DFT results

formula	symmetry	system	theory	remark	result	experiment
TiLaBN	P4/nmm	-	r2SCAN	-	density 5.714 g/cm^3; mean nearest-neighbour distance 1.988 Å; a 3.770 Å; c lattice constant 8.652 Å; mean distance between the titanium site and the 4 closest atoms 2.529 Å	-
TiZrS4Br4	C2	-	HSE06+D3	-	density 3.749 g/cm^3; mean nearest-neighbour distance 2.368 Å; a 6.670 Å; b 11.76 Å; c lattice constant 7.127 Å; β angle of the conventional unit cell 111.6 °	-
Hg2Cd2S3Te	Pm	-	r2SCAN	-	density 6.321 g/cm^3; mean nearest-neighbour distance 2.590 Å; a 7.004 Å; b 4.298 Å; c lattice constant 7.415 Å; β angle of the conventional unit cell 90.11 °	-
CuAgBa2P2	P-6m2	-	r2SCAN	-	density 5.647 g/cm^3; mean nearest-neighbour distance 2.803 Å; a 4.365 Å; c lattice constant 9.054 Å; mean distance between the silver site and the 3 closest atoms 2.520 Å	-
Au2ScLaO6	P2/m	-	r2SCAN	-	density 7.772 g/cm^3; mean nearest-neighbour distance 2.051 Å; a 6.514 Å; b 3.327 Å; c lattice constant 6.791 Å; β angle of the conventional unit cell 102.0 °	-
Ag2Ti	Cmcm	-	PBEsol	not the ground state	density 8.933 g/cm^3; mean nearest-neighbour distance 2.813 Å; a 8.493 Å; b 4.900 Å; c lattice constant 4.710 Å; mean distance between the silver site and the 12 closest atoms 2.849 Å	-
SnAlPd	F-43m	-	r2SCAN	-	density 7.147 g/cm^3; mean nearest-neighbour distance 2.669 Å; mean Al–neighbor distance (4 nearest neighbors) 2.669 Å; mean Sn–neighbor distance (4 nearest neighbors) 2.669 Å	-
Lu2MgO4	Imma	-	r2SCAN	-	density 7.861 g/cm^3; mean nearest-neighbour distance 2.121 Å; a 6.377 Å; b 6.494 Å; c lattice constant 8.941 Å; avg. 1NN shell distance (Lu site) 2.164 Å	-
SnAl2Co2Si	Imma	-	r2SCAN	-	density 5.898 g/cm^3; mean nearest-neighbour distance 2.460 Å; a 5.652 Å; b 5.660 Å; c lattice constant 11.22 Å; mean distance between the tin site and the 9 closest atoms 2.703 Å	-
TaLaSr2O6	C2/m	-	r2SCAN	-	density 6.464 g/cm^3; mean nearest-neighbour distance 2.140 Å; a 10.20 Å; b 5.972 Å; c lattice constant 6.017 Å; β angle of the conventional unit cell 124.0 °	-
TiWSeTe3	P3m1	-	r2SCAN+rVV10	-	density 7.586 g/cm^3; mean nearest-neighbour distance 2.688 Å; a 3.561 Å; c lattice constant 13.82 Å; mean distance between the tungsten site and the 6 closest atoms 2.658 Å	-
CuBaGe3	I4mm	-	PBEsol	-	density 6.798 g/cm^3; mean nearest-neighbour distance 2.670 Å; a 4.502 Å; c lattice constant 10.09 Å; mean distance between the barium site and the 18 closest atoms 3.447 Å	-
SnInAg	P42/mmc	-	r2SCAN	-	density 7.654 g/cm^3; mean nearest-neighbour distance 2.887 Å; a 4.696 Å; c lattice constant 6.718 Å; mean distance between the silver site and the 8 closest atoms 2.887 Å	-
Pd2Ge	P4/nmm	-	r2SCAN	-	density 10.21 g/cm^3; mean nearest-neighbour distance 2.446 Å; a 3.804 Å; c lattice constant 6.415 Å; shortest Pd nearest-neighbor distance 2.407 Å	Pd2Ge (Fe2P type, P-62m): density 10.69 g/cm³ (X-ray density)
HgTi2I3Br	Cm	-	r2SCAN	-	density 5.379 g/cm^3; mean nearest-neighbour distance 2.876 Å; a 19.51 Å; b 3.670 Å; c lattice constant 6.545 Å; β angle of the conventional unit cell 94.29 °	-
Sn3SiGe4	Pm	-	r2SCAN	-	density 5.231 g/cm^3; mean nearest-neighbour distance 2.514 Å; a 5.978 Å; b 4.221 Å; c lattice constant 8.489 Å; β angle of the conventional unit cell 90.19 °	-
Ba2SrSnSe3S	Pm	-	PBEsol	-	density 5.043 g/cm^3; mean nearest-neighbour distance 3.036 Å; a 7.678 Å; b 4.419 Å; c lattice constant 7.723 Å; β angle of the conventional unit cell 109.5 °	-
Ba3Mg3Sb2AsH3	R3	-	r2SCAN	-	density 4.503 g/cm^3; mean nearest-neighbour distance 2.319 Å; a 8.084 Å; c lattice constant 15.76 Å; mean As–neighbor distance (3 nearest neighbors) 2.619 Å; mean Sb–neighbor distance (3 nearest neighbors) 2.809 Å	-
GaZnMgAgS4	I-4	-	r2SCAN	-	density 3.856 g/cm^3; mean nearest-neighbour distance 2.344 Å; a 5.656 Å; c lattice constant 10.65 Å; mean Zn–neighbor distance (4 nearest neighbors) 2.343 Å; mean Mg–neighbor distance (4 nearest neighbors) 2.452 Å	-
GaAuS2	I-42d	-	HSE06	-	density 6.451 g/cm^3; a 5.656 Å; mean distance between the gold site and the 4 closest atoms 2.516 Å	-
Sn3NbS8	P-3m1	-	r2SCAN+D3(BJ)	-	density 4.325 g/cm^3; mean nearest-neighbour distance 2.523 Å; a 7.308 Å; c lattice constant 5.857 Å; mean Sn–neighbor distance (6 nearest neighbors) 2.577 Å; mean Nb–neighbor distance (6 nearest neighbors) 2.490 Å	-
MgGePAs	R3m	-	r2SCAN	-	density 3.522 g/cm^3; mean nearest-neighbour distance 2.370 Å; a 4.058 Å; c lattice constant 20.12 Å; mean distance between the magnesium site and the 4 closest atoms 2.516 Å	-
MgCdZn2TeSe3	Cm	-	r2SCAN	-	density 4.942 g/cm^3; mean nearest-neighbour distance 2.531 Å; a 8.376 Å; b 8.429 Å; c lattice constant 7.324 Å; β angle of the conventional unit cell 124.8 °	-
Mg6Ca2BaSb6	P-31m	-	r2SCAN	-	density 4.039 g/cm^3; mean nearest-neighbour distance 2.932 Å; a 8.158 Å; c lattice constant 7.803 Å; mean Ca–neighbor distance (6 nearest neighbors) 3.346 Å; mean Ba–neighbor distance (6 nearest neighbors) 3.417 Å	-
silver tetracyanoborate (AgBC4N4)	P-43m	-1% uniaxial strain along [001]	r2SCAN	-	density 1.953 g/cm^3; mean nearest-neighbour distance 1.303 Å; minimum first-shell distance around C 1.151 Å; longest C–neighbour distance in the first coordination sphere 1.151 Å; mean transverse normal strain 0.482 %	unstrained AgBC4N4 (cubic, P-43m): density 1.964 g/cm³ (X-ray density)
MgGe2O5	Cmcm	-	r2SCAN	-	density 4.900 g/cm^3; mean nearest-neighbour distance 1.857 Å; a 3.602 Å; b 9.675 Å; c lattice constant 9.706 Å; mean distance between the germanium site and the 6 closest atoms 1.919 Å	-
Y2IrNiB2N2	P-4m2	-	r2SCAN	-	density 8.253 g/cm^3; mean nearest-neighbour distance 1.862 Å; a 3.568 Å; c lattice constant 7.560 Å; mean distance between the iridium site and the 4 closest atoms 2.152 Å	-
Zn3Cu2Pt	P4/mmm	-	r2SCAN	-	density 11.01 g/cm^3; mean nearest-neighbour distance 2.552 Å; a 2.877 Å; c lattice constant 9.450 Å; mean distance between the copper site and the 12 closest atoms 2.649 Å	-
PdRbO6Br	P312	-	r2SCAN	-	density 4.406 g/cm^3; mean nearest-neighbour distance 1.942 Å; a 5.001 Å; c lattice constant 6.400 Å; mean distance between the rubidium site and the 6 closest atoms 2.845 Å	-
In2Rh	Fm-3m	-	PBEsol	-	density 8.887 g/cm^3; mean nearest-neighbour distance 2.723 Å; a 6.287 Å; shortest Rh nearest-neighbor distance 2.723 Å	-
PbSi4C5	Imm2	-	r2SCAN	-	density 5.434 g/cm^3; mean nearest-neighbour distance 1.912 Å; a 3.186 Å; b 16.07 Å; c lattice constant 4.533 Å; mean distance between the lead site and the 4 closest atoms 2.218 Å	-
CaSb2ZrO6	R3	-	PBEsol	-	density 4.922 g/cm^3; mean nearest-neighbour distance 2.046 Å; a 5.989 Å; c lattice constant 15.34 Å; mean distance between the zirconium site and the 6 closest atoms 2.123 Å	-